| Crystal | Space group | Case | Method | Remark | Result |
|---|---|---|---|---|---|
| bare Rh(111) | - | O atom (in C8H10O2Ru; bonded to C; one of 2 alike) of the adsorbed product of the step Ru(dmbd)(CO)3 → Ru(dmbd)(CO)2* + CO* (dmbd = 2,3-dimethylbutadiene), coverage 1.01 per nm² | RPBE ΔSCF on r²SCAN+rVV10 geometries | not checked against measurements; the product may have lower forms | O 1s core-electron binding energy shift (ΔCEBE) relative to O attached to C in an isolated Ru(dmbd)(CO)3 molecule, after adding the adsorbate-free slab's work function -3.10 eV |
| Cl⁻ binding to [MnCl(H2O)5]⁺ in water (giving [MnCl2(H2O)4] + H2O) | - | - | LC-ωPBE-D3(BJ)/SMD//B3LYP-D4 with no outer waters | the same calculation in ωB97M-V/SMD missed its lab check; the method's mean absolute error on like measurements is 8.8 log units | log K for binding at 25 °C 6.3 |
| atomic phosphorus overlayer on the ruthenium (0001) surface | - | in-plane cell area 1.02 nm² | rev-vdW-DF2 | at best metastable in rev-vdW-DF2; a forced packing, past saturation | average formation energy per adsorbed species at 16.7 per square nanometre, relative to PH3 and H2 in the gas phase -1.08 eV; average formation energy per adsorbed species at 17.7 per square nanometre, relative to PH3 and H2 in the gas phase -0.94 eV |
| reactant complex of the gas-phase reaction Ti(N(CH3)2)4 + SiH(NH2)3 → TiH(N(CH3)2)3 + Si(NH2)3(N(CH3)2) | - | singlet; second reactant: a molecular model of a hydride on nitride; surface modeled: silicon nitride | PW6B95-D3(BJ)//ωB97X-D3(BJ) | not checked against measurements | enthalpy relative to the separated reactants at 298 K -19.8 kJ mol⁻¹ |
| bare CoSi2(111), ending in a Si-Co-Si trilayer | - | surface Si atom (bonded to 3 Co and 3 Si, and to N of the adsorbate; level with the adsorbate-free surface's top heavy atom) beside intact adsorbed HNMe2, coverage 0.91 per nm² | PBEsol ΔSCF on r²SCAN+rVV10 geometries | its lab check passed, but had no case like this | Si 2p3/2 binding energy (referenced to the Fermi level, calibrated to one measured line) 99.62 eV; binding energy offset of the silicon 2p3/2 photoemission peak from the substrate's own peak 0.04 eV |
| interstitial H in a stack of orthorhombic Hf0.5Zr0.5O2 between W(001) electrodes with 6.0 more O per nm² | - | 0.9 Å from the outermost atomic plane of the electrode at interface 2, 7.5×10¹³ cm⁻² | DFT (PBEsol) | one site in one model | number of electrons transferred from the defect to the electrode (Bader) -0.31; QTAIM atomic charge of H -0.40 e |
| MgCp2 adsorbed on bare Si(100), with buckled dimers (p(2×2)) | - | molecular adsorbate, areal density 0.85 nm⁻² | ωB97M-V//r²SCAN+rVV10 | the same calculation in r2SCAN+rVV10 missed its lab check; partly dissociated, with a bond stretched by over 18% | adsorption energy E_ads (negative = exothermic) -2.26 eV |
| pristine TiN(100) | - | reaction Ru(dmbd)(CO)3 → Ru(dmbd)(CO)2* + CO* (Ru(dmbd)(CO)3 = tricarbonyl(2,3-dimethylbutadiene)ruthenium) at a full inhibitor layer of butylphosphonic acid (bound by BuPO3H2 → PC4H10O3* + ½ H2; 5.6 per nm²), less one molecule per cell,, 1.78 nm² surface unit cell, gas-phase pressure of 10 Pa | transition-state theory on r²SCAN+rVV10 | not checked against measurements; from a constrained structure, not a true saddle; its electronic state is in doubt; with estimated vibrations | activation energy for reaction out of the adsorbed state from the Arrhenius equation at 250 °C 4.45 eV; log10 of the prefactor of the reaction from the adsorbed state in s⁻¹ at 250 °C 11.8; log10 k_fwd (k_fwd in s⁻¹, adsorbed reactant) at 250 °C -31.1 |
| alpha-cristobalite SiO2 (101) surface carrying 4.9 × 10¹⁴ single silanols/cm² | - | band of the twist of CH2 bonded to C and Si (mixed with the rock of CH3 bonded to C; the higher in wavenumber of 2 such; one mode per cell) at the reacting site after the step O-H* + Si(nPr)(OMe)3 → O-Si(nPr)(OMe)2* + MeOH, in-plane cell area of 1.6 nm² | r²SCAN+rVV10 | not checked against measurements; the product may have lower forms | IR band intensity per simulation cell (electric field along the surface normal) 0.0 km/mol |
| aluminum nitride | - | H_i-V_N associate, charge -1, spin 1/2, about C1 symmetry, nucleus: N with 4 Al at 1.87 to 1.90 Å, 1.9 Å from the atom with the most spin | hybrid DFT (HSE06) | - | integrated p spin density inside the atomic PAW sphere 0.031 electrons |
| amorphous indium gallium zinc oxide with an atomic ratio of In:Ga:Zn = 5:1:6 | - | Zn atom (bonded to 5 O; to 4 O without the defect; 3.63 Å from the defect) at an O vacancy holding one H (charge -1; as H on metal; the missing O was bonded to 2 In and 2 Zn; nearest metals In at 1.6 Å, In at 1.9 Å, In at 2.5 Å, Zn at 2.5 Å and Zn at 2.8 Å) | DFT (r2SCAN) | not checked against measurements; a learned potential made the glass; it may ionize in a larger cell; metals trap two of the electrons, and in HSE06 such forms are almost never as stable as charge +1; includes a lasting rearrangement of the glass; without the cell's charged background, about 0.2 eV higher per unit of positive charge; with the core hole its sign may differ | initial-state ΔBE(Zn 1s) vs. the Zn mean in the defect-free film 0.00 eV; initial-state zinc 1s core-electron binding energy minus that of the same atom without the defect -0.54 eV |
| cleavage of the IrBr3–Cl bond in gas-phase IrClBr3 | - | - | PBE0-D3(BJ)//ωB97X-D3(BJ) | not checked against measurements; a ground state's spin is unsure | ΔE_diss(0 K) 2.33 eV |
| Ga-site vacancy defect within a 180° ferroelectric domain wall lying in the (21-30) plane of wurtzite GaN | - | IDB* domain wall, kink-to-kink distance 2½ cells, step carried by the kinks already present, charge state q = -3, planar defect density of 1 per 87 Å² of wall | r²SCAN on r²SCAN+rVV10 geometries | not checked against measurements; uncorrected for its images' field, which can attract the wall | energy barrier for the domain wall to step through the defect in the easier direction 0.365 eV; activation energy for the domain wall to step through the defect (harder direction) 0.368 eV; overall energy barrier for the domain wall to pass the defect, easier direction 1.716 eV; ΔE_barrier for the DW to pass the defect, overall, harder direction 1.907 eV |
| La-doped HfO2/SiO2/Si(001) | - | Si atom (bonded to 2 O at 1.63 to 1.65 Å and 2 Si at 2.33 to 2.44 Å; 0.4 Å into the Si from the Si/SiO2 interface at the channel's lower face) in a stack | HSE06 ΔSCF | atoms' shifts narrowly missed their lab check; one small model of the interface; the frozen core made Si's shifts 12% too large in test molecules | Si 2p chemical shift from the average binding energy in the bulk-like region of the elemental Si 1.81 eV |
| gaseous OsOCl | - | name: chlorooxoosmium | PBE0-D3(BJ)//ωB97X-D3(BJ) | not checked against measurements | VIE 9.31 eV; vertical first electron affinity 1.92 eV; AEA 2.20 eV; vertical electron detachment energy of the anion 2.86 eV |
| amorphous indium gallium zinc oxide with an atomic ratio of In:Ga:Zn = 1:2:1 | - | O atom (bonded to 1 Ga and 2 Zn; 3.62 Å from the defect) at an O vacancy (charge +2; the missing O was bonded to 1 In, 2 Ga and 1 Zn; nearest metals Ga at 2.4 Å, Zn at 2.5 Å, In at 2.5 Å, Ga at 2.8 Å and Ga at 3.6 Å) | DFT (r2SCAN) | not checked against measurements; a learned potential made the glass; without the cell's charged background, about 0.2 eV higher per unit of positive charge; with the core hole its sign may differ | initial-state ΔBE(O 1s) vs. the O mean in the defect-free film 0.09 eV; initial-state oxygen 1s core-electron binding energy minus that of the same atom without the defect 0.20 eV |
| aq. HO2⁻ oxidation of GeH2(SiH3)-SiH3 (Ge-Si bond, cluster model for SiGe) | - | multistep oxidation in 1 M etchant with 6 extra explicit solvent waters | LC-ωPBE-D3(BJ)/SMD//B3LYP-D4 | this method missed its lab check; the change with temperature is unreliable; ωB97M-V's barriers for Ge and SiGe are far above those from measured etch rates | log10 of the Eyring rate constant per bond (s⁻¹) at 80 °C and 1 M etchant -0.4 |
| isolated Ir adatom at an Ta-alloyed A-type step edge on Ir(111) (Ta in alternate edge sites) | - | - | DFT (PBEsol) | the same calculation in r2SCAN+rVV10 missed its lab check on metal adatoms; the added element's arrangement is assumed | adatom binding energy at the foot of the step, relative to the free atom (negative if bound) -8.145 eV |
| a-WO3 with 4.1 OH/nm² (W native oxide model) | - | tetrakis(dimethylamido)hafnium adsorbed on a full inhibitor layer of (dimethylamino)trimethylsilane (bound by SiMe3(NMe2) + H* → SiC3H9* + C2H7N; 2.7 per nm²), less one molecule per cell,, A = 1.46 nm² per cell | transition-state theory on HSE06-D3(BJ)//r²SCAN+rVV10 | not checked against measurements; one patch of a glass that a learned potential made; with estimated vibrations | Arrhenius activation energy E_a,des for desorption of the intact molecule, T = 250 °C 0.76 eV; log10[k_des,mol (s⁻¹)] at 150 °C 10.0; log10[k_des,mol (s⁻¹)] at 250 °C 11.8; log10[k_des,mol (s⁻¹)] at 350 °C 12.9 |
| greenockite (cadmium sulfide) | - | B_i, dopant-favourable growth limit, μ_B − μ_B(elemental) = -0.11 eV | r²SCAN+rVV10 with HSE06 band edges | a lower state may be missing; an unsure finite-size correction; not checked against measurements | E_form at the VBM (q = +3) -0.74 eV; defect formation energy at mid-gap 2.60 eV |
| conversion of Al(N(CH3)2)2* and NiCl2* into Al(N(CH3)2)2Cl* and NiCl* on aluminum/nickel-terminated NiAl(110) | - | - | harmonic transition-state theory on rev-vdW-DF2 | this method missed its lab check on barriers | log10 of the reverse rate constant in s⁻¹ at 300 °C, per site at unit coverages 9.0 |
| polar orthorhombic (Pca21) ZrO2 with Ba on 3.12% of the cation sites and compensating vacancies on 1.56% of the O sites | - | (001) film at 0% biaxial strain, one quasi-random Zr31BaO63 cell, single domain, axis 1 the long one and 3 along the polarization as counted from fluorite | r²SCAN+rVV10 | not checked against measurements | elastic modulus C44 85 GPa; elastic modulus C55 83 GPa; elastic modulus C66 113 GPa |
| boron carbide | No. 8 | N_C, 2a site, 4-fold coordinated by B, average neighbour distance 1.56 Å, with elemental reservoirs | hybrid DFT (HSE06) | not checked against measurements | defect formation energy at mid-gap -0.28 eV; most stable charge state with the Fermi level at midgap 1 e; E_form at the VBM (q = +1) -2.18 eV; E_form at the VBM (q = -1) 3.09 eV |
| free-standing (011) slab of polar orthorhombic (Pca21) HfO2 with 8 cation layers | - | bulk P along [001], 3 surface oxygen per face per 37 Å² cell replaced, each by 2 fluorine atoms | r²SCAN+rVV10 | not checked against measurements | vertical distance from cation layer 1 to cation layer 2, counted from the surface with positive bound charge 1.793 Å; vertical distance from cation layer 2 to cation layer 3, counted from the surface with positive bound charge 1.894 Å; vertical distance from cation layer 3 to cation layer 4, counted from the surface with positive bound charge 1.710 Å; vertical distance from cation layer 4 to cation layer 5, counted from the surface with positive bound charge 1.914 Å; vertical distance from cation layer 5 to cation layer 6, counted from the surface with positive bound charge 1.656 Å; vertical distance from cation layer 6 to cation layer 7, counted from the surface with positive bound charge 1.991 Å |